First-principles data

Ta<sub>4</sub>AlGe in #97 / DFT-PBEsol / elastic stiffness c33 344.3 GPa / elastic stiffness c44 144.0 GPa / VRH Poisson's ratio 0.267 / speed of sound (longitudinal, polycrystalline) 5.073 km s⁻¹ / transverse acoustic velocity v<sub>T</sub> in polycrystalline form 2.859 km s⁻¹ / elastic-constant Debye temperature T<sub>D</sub> 371.2 K
WZnAl<sub>2</sub> in #119 / DFT-PBEsol / elastic stiffness c33 308.6 GPa / elastic stiffness c44 112.7 GPa / VRH Poisson's ratio 0.219 / speed of sound (longitudinal, polycrystalline) 5.912 km s⁻¹ / transverse acoustic velocity v<sub>T</sub> in polycrystalline form 3.547 km s⁻¹ / elastic-constant Debye temperature T<sub>D</sub> 480.1 K